Computed values

Crystal	Space group	System	Method	Result
BaInAlSi	P21/c	-	DFT (r2SCAN)	E_f -0.42 eV/atom
MnRuCuAl2	I4mm	double counting: fixed, kelvin: 600	r²SCAN+DMFT at 600 K with a fixed double counting, paramagnetic	PM-state E_gap (DMFT) 0.0 eV; maximum DMFT instantaneous local moment √⟨m_z²⟩ 3.44 μ_B
rhombohedral Ir₁₃Mn₃	R3̄m	-	DFT (r2SCAN)	G-modulus 191 GPa; modulus of elasticity 473 GPa
(210)-oriented orthorhombic CoCrSi surface	Pnma	-	DFT (r2SCAN)	surface energy per unit area 2.31 J m⁻²
triclinic Nb₃ScC₃	P1	-	DFT (r2SCAN)	crystal density 6.50 g/cc; E_coh per atom 7.32 eV/atom; D(EF) 0.28 per eV per atom
monoclinic AlSc₂LaSrBaO₈	Pc	temperature: 300	Boltzmann equation in PET-MAD, on a structure that the potential relaxed and DFT didn't	coherence fraction κC/κL at 300 K (MLIP, BTE) 31.00 %; four-phonon scattering rate normalized to the total rate for heat-carrying phonons at 300 K (BTE with MLP force constants) 9.0 %; phonon mean free path at 50% cumulative lattice thermal conductivity at 300 K (BTE, machine-learning potential) 14.1 nm; κL along a at 300 K (MLIP, BTE) 1.81 W m-1 K-1; MLIP-based phonon thermal conductivity in the b direction at 300 K from Boltzmann transport theory 1.95 W m-1 K-1; c-axis lattice thermal conductivity at 300 K from the Boltzmann transport equation with a machine-learned potential 2.66 W m-1 K-1
tetragonal LiSi₂BN₄	I4̄	-	DFT (r2SCAN)	calculated VBM–CBM gap 3.61 eV
triclinic Fe₄MgO₅	P1̄	-	r²SCAN+U	crystal density 5.41 g/cc
AlB	C2	-	DFT (r2SCAN)	crystal density 2.85 g/cc; energy above the lowest-energy combination of other phases 32 meV atom⁻¹; E_coh per atom 4.91 eV/atom; D(EF) 0.19 per eV per atom
orthorhombic K₂CuMn₂S₄H	Aem2	-	hybrid DFT (HSE06)	calculated VBM–CBM gap 2.91 eV
tetragonal ReCeCl₇	P4₂/mmc	-	r²SCAN+U	mean atomic volume 34.3 Å³/atom
rhombohedral Si₆B₇P₇H₃₆	R3	-	DFT (r2SCAN)	crystal density 0.33 g/cc; energy above the lowest-energy combination of other phases 38 meV atom⁻¹; E_coh per atom 3.30 eV/atom
hexagonal BeBaSiO₄	P6₃	-	r²SCAN+rVV10	magnetization M 0.00 μB per atom
rhombohedral B₆C₂F₁₂	R3̄	-	HSE06+D3	mean atomic volume 13.1 Å³/atom
monoclinic Hg₄PoTe₃	Cm	-	r²SCAN+rVV10	mean atomic volume 34.3 Å³/atom
monoclinic Fe₂Ho₂Ge₂N	C2/m	-	DFT (r2SCAN)	mean atomic volume 16.1 Å³/atom
Ca3LaNi2Co2N4	Cmm2	double counting: fixed, bands: r2scan, kelvin: 600	r²SCAN+DMFT at 600 K with a fixed double counting, paramagnetic	PM-state E_gap (DMFT) 0.0 eV; maximum single-axis long-lived local moment of the paramagnetic phase from DMFT 0.94 μ_B; maximum DMFT instantaneous local moment √⟨m_z²⟩ 1.61 μ_B
(112)-oriented tetragonal GaFe₅Mn₂N₈ surface	I4̄m2	-	DFT (r2SCAN)	work function Φ 4.55 eV
MoGeSiP6	P1	-	r²SCAN+rVV10	crystal density 4.13 g/cc; energy above the lowest-energy combination of other phases 96 meV atom⁻¹; E_coh per atom 4.21 eV/atom
Ag2Co(SO4)F3	P1	-	hybrid DFT (HSE06)	calculated VBM–CBM gap 1.99 eV
trigonal AlMoTi₄	P3m1	-	DFT-PBEsol	mean atomic volume 15.8 Å³/atom
La2TcO5	P21/c	-	hybrid DFT (HSE06)	magnetization M 0.00 μB per atom
triclinic Al₂TeS₅	P1	-	r²SCAN+rVV10	calculated minimum direct energy gap 1.67 eV
Pb9TiO11	P4	-	hybrid DFT (HSE06)	calculated VBM–CBM gap 2.41 eV